We ran hybrid DFT (HSE06) on BaPrAgSe2S [Cmcm, orthorhombic] (remark: 4f levels left out) and found that its calculated direct gap Eg^dir is 2.49 eV.

When Tc2O3F2 [P-1, triclinic] is calculated with hybrid DFT (HSE06), the calculated direct gap Eg^dir is 2.39 eV.